| Compound | Space group | Case | Method | Remark | Result | measured |
|---|---|---|---|---|---|---|
| SrBNCl$_2$ | P3m1, no. 156 | - | DD-RSH-CAM with spin-orbit coupling | - | computed bandgap energy 6.84 eV | - |
| N,N-dimethylgermanamine (100 °C) | - | - | PySCF (B3LYP, small basis) | - | reaction energy on oxide -0.41 eV; log10 of the exposure required to coat the hole, in Pa·s 5.62; base-10 logarithm of the coverage fraction on the slower surface -9.63 | - |
| Zn ZIF with F at position 2 and N at 4 and 5 | - | - | Our DFT code (rVV10) | - | bulk modulus under hydrostatic strain 9.79 GPa; static permittivity 1.95; density 0.925 g/cm³ | - |
| ZnWO4 | P2/c | - | r²SCAN | - | E$_f$ -2.14 eV per atom | formation enthalpy -1235 kJ/mol (298 K) |
| Nb-doped MoS$_2$ (10^19.8 cm⁻³) grown at 1100 °C with an anion share of 0.76 | - | - | Our DFT code (r2SCAN) | in holes, at the solubility limit | log₁₀ of the upper limit on doping in cm⁻³ 20.85 | - |
| CaSn3 | Pm-3m | (221) surface | r2SCAN+rVV10 | - | work function Φ 3.72 eV | - |
| AgBiO$_2$ | P2$_1$/m, no. 11 | - | HSE06 | - | computed bandgap energy 2.22 eV | - |
| germanium selenide | R$\bar{3}$m, no. 166 | - | r2SCAN+rVV10 | - | total magnetic moment per atom 0.00 μB per atom | - |